DFT results

With PBEsol ΔSCF on r2SCAN+rVV10 geometries, we obtain for an N atom (bonded to 2 H and C, and to Si of the surface; donating an H bond to O) of intact adsorbed (3-aminopropyl)triethoxysilane on amorphous SiO2 with 4.1 F per nm² (coverage 0.69 per nm²) (remark: its lab check passed, but had no case like this; one small patch, and a learned potential made the glass; the surface is metastable, as it has a lower form) a BE(N 1s) relative to E_vac of the surface prior to adsorption (single-line experimental calibration) of 406.22 eV.